Simulation summary

With HSE06 hybrid DFT, we obtain for N on O's site in cubic Y2O3 (Ia-3) (charge 0, spin 1/2, about C1 symmetry, nucleus: Y with 5 O at 2.24 to 2.35 Å and 1 N at 2.32 Å, 2.32 Å from the atom with the most spin) (remark: the isotropic part lacks core polarization) a ⁸⁹Y hyperfine A-tensor eigenvalue of smallest magnitude of 5.78 MHz, a ⁸⁹Y HFC principal value (middle in magnitude) of 6.92 MHz and a largest-magnitude principal value of the ⁸⁹Y hyperfine tensor of 7.03 MHz.
Calculations on an O vacancy defect next to an Y-on-Hf substitution in m-HfO2 (charge 0, spin 1/2, on the O site with 3 Hf at a mean 2.08 Å, about C1 symmetry, nucleus: Y with 6 O at 2.14 to 2.29 Å, part of the defect, 4.03 Å from the atom with the most spin) with HSE06 hybrid DFT (remark: hardly checked against measurements for such a metal; the isotropic part lacks core polarization) yield a ⁸⁹Y hyperfine A-tensor eigenvalue of smallest magnitude of -40.9 MHz, a ⁸⁹Y HFC principal value (middle in magnitude) of -41.9 MHz and a largest-magnitude principal value of the ⁸⁹Y hyperfine tensor of -55.4 MHz.